r²SCAN on r²SCAN+rVV10 geometries gives a surface Mo atom (bonded to 2 O and 10 Mo, and to Cl of the adsorbate; 1.1 Å below the adsorbate-free surface's top heavy atom) beside reacted Si(nPr)Cl3 (split into C3H7Cl2Si (on O) and Cl (on Mo)) on Mo(110) with one threefold-site O atom per two top-layer Mo atoms (2×1 periodicity) (adsorbate coverage of 0.89 per nm²) (remark: other products may be lower) a ground-state QTAIM charge of Mo of 0.60 e and an atoms-in-molecules (AIM) charge on Mo with the core vacancy present and its charge counted of 0.17 e.
HSE06 on r²SCAN geometries (VASP) gives substitutional In on the Si site at the (6,2) double Shockley stacking fault on the (0001) plane in SiC (carborundum) (P6₃mc) (4H polytype, Zhdanov stacking sequence running towards the silicon face, in the -1 charge state) (remark: not checked against measurements; uncertain by about 0.01 eV from the potential step across the fault) a segregation energy (on the site nearest the fault plane, negative if bound, from the bulk's hexagonal site, from the side of the polar fault on which the guest's energy is lower) of 0.223 eV and a segregation energy (on the lowest site near the fault, negative if bound, from the bulk's hexagonal site, from the side of the polar fault on which the guest's energy is lower) of 0.080 eV.